A15 AuV3 (Pm-3n, cubic) was studied in vdW-DF-cx, where its average DOS within approximately ±0.2 eV of the Fermi level equals 1.764 states/eV per atom.
CuPd5Sn2 (Pmm2, orthorhombic) was studied in r2SCAN+rVV10 (remark: doubtful: it includes the strain energy of another functional's geometry), where its E_f equals -0.45 eV per atom.
Within r2SCAN+D3(BJ), Janus SSeSn (P3m1, trigonal) is found to have an E_f of -0.51 eV per atom.
CrFe12Si3 (Pm-3m, cubic) was studied in DFT (PBE), where its lattice parameter a equals 5.613 Å.